DFT results

According to RPBE, neutral titanium on the zirconium site (Ti_Zr) in TiZrCSe (R3m, #160) (28-atom cell, chemical potentials of the pure elements) (remark: doubtful: it includes the strain energy of another functional's geometry) has a formation energy of 0.1 eV.